Calculated properties

Q: What does r²SCAN give for GaN(0001) covered by Nb?
A: The interfacial energy per unit area (γ_int) is -0.25 J/m^2.

Task: estimate the r2SCAN+rVV10 result for orthorhombic Ag₃Sn(001)/orthorhombic Sc₂S₃(001).
Answer: d_min (film–substrate) 2.53 Å and interfacial dipole shift 0.05 eV

Task: estimate the r2SCAN+rVV10 result for monolayer PtTe2 on Co(10-10).
Answer: unrelaxed work of separation W_sep 1.611 J/m^2, interlayer spacing at the contact 2.126 Å, work function Φ of the contact 4.801 eV and vacuum level shift on adding the 2D layer -0.177 eV

Task: estimate the r2SCAN with HSE06 band edges result for Si(001) covered by TiSi, with W segregated at the interface (remark: this method failed its lab check).
Answer: Ec − EF at the interface 0.43 eV and EF − Ev at the interface 0.69 eV

Task: estimate the r²SCAN result for a-Al₂O₃ with an IrPt metal gate (remark: a learned potential made the glass).
Answer: work function Φ of the detached electrode 5.316 eV and unrelaxed work of separation 1.282 J/m^2

Task: estimate the r²SCAN result for SiGe(110) covered by WSi₂.
Answer: interfacial energy per unit area (γ_int) 1.81 J/m^2

Task: estimate the r2SCAN+rVV10 result for C15 YRh₂(100)/pyrochlore Bi₂Ru₂O₇(100).
Answer: ideal work of separation 4.21 J/m^2, d_min (film–substrate) 2.12 Å and contact potential across the interface -1.78 eV

Q: What does r2SCAN+rVV10 give for the interface between Pt(111) and Al-terminated LiAlO₂(101) (γ-LiAlO2 type) (remark: this method failed a lab check: a work of adhesion's change between two substrates)?
A: The ideal work of separation is 1.69 J/m^2, the min(W_sep, 2γ_metal) is 1.69 J/m^2 and the equilibrium wetting angle θeq is 101 deg.